monoclinic diarsenic triselenide (P2₁/c), sheet, 3-layer by hybrid DFT (HSE06) => calculated electronic band gap 1.71 eV; vs expt.: bulk As2Se3 (monoclinic, P21/c): optical gap = 2.0 eV (single crystal, 10 K, direct-transition fit to absorption edge)
TaNbAsP (Imm2), (010) surface, 3.4 Å film by vdW-DF-cx (remark: doubtful: the gap is so narrow that the bands may be crossed or inverted) => calculated electronic band gap 0.09 eV
trigonal palladium thiophosphate (P3̄m1) by PBE0@PBE => calculated electronic band gap 3.32 eV; vs expt.: optical gap = 2.2 eV (approximate value)
triclinic GST225 (P1̄) by hybrid DFT (HSE06) => calculated electronic band gap 0.00 eV; vs expt.: Ge2Sb2Te5 (hexagonal): optical gap = 0.5 eV (indirect, r = 2, approximate, Tauc plot)
monoclinic ordered Hf₀.₅Zr₀.₅O₂ (Pc) by hybrid DFT (HSE06) => calculated electronic band gap 5.64 eV
β-TaNO (P2₁/c) by HSE06@PBE => calculated electronic band gap 3.29 eV; vs expt.: band gap = 2.5 eV (approximate value)
monoclinic AlIn₂GaAs₃P (Cm) by hybrid DFT (HSE06) => calculated electronic band gap 1.33 eV
Ga3AlInAsSb4 (Cm) by PBE0@PBE => calculated electronic band gap 1.37 eV
Mg2PbO4 (Fd-3m) by hybrid DFT (HSE06) => calculated electronic band gap 1.90 eV
orthorhombic GaAl₂As₃ (Imm2) by GW (G0W0 from PBEsol) => calculated electronic band gap 1.96 eV
orthorhombic PbGeSSe (Pmn2₁), (100)-oriented surface, thickness t = 8.0 Å by HSE06@PBE => calculated electronic band gap 1.38 eV
Zr5SiSb3 (P63/mcm) by DFT (r2SCAN) => calculated electronic band gap 0.00 eV